DFT results

pristine AlN(10$\bar{1}$0), N atom (bonded to H and 2 Si, and to Al of the surface; donating an H bond to N) of intact adsorbed SiMe3(NHSiMe3), surface coverage 0.59 nm⁻²; r²SCAN on r²SCAN+rVV10 geometries (remark: at best metastable, as a reacted form is lower); N Bader charge (ground state) -2.09 e; final-state partial charge on N from Bader analysis, including the charge of the core hole -1.68 e; number of electrons gained by the adsorbate on core-hole formation from Bader analysis, which overestimates the charge transfer 0.19
bare (0001) β-Si$_{3}$N$_{4}$, N atom (bonded to 2 C and Sn, and to Si of the surface; one of 2 alike) of intact adsorbed Sn(NMe2)4, surface coverage 0.67 nm⁻²; r²SCAN on r²SCAN+rVV10 geometries (remark: the surface is metastable, as it has a lower form); N Bader charge (ground state) -1.47 e; final-state partial charge on N from Bader analysis, including the charge of the core hole -1.31 e; number of electrons gained by the adsorbate on core-hole formation from Bader analysis, which overestimates the charge transfer 0.25; range (max − min) of N 1s shifts over like atoms in the initial-state approximation 0.20 eV
hexagonal gallium nitride, Al dopant on a Ga site complexed with a Li dopant on a Ga site, charge -2, atom: N with 1 Al at 1.82 Å, 2 Ga at 1.88 to 1.89 Å and 1 Li at 2.05 Å, 1.8 Å from the defect; DFT (r2SCAN); net Bader charge on N in the ground state -1.88 e; shift in the QTAIM atomic charge of N from its value in the defect-free crystal -0.27 e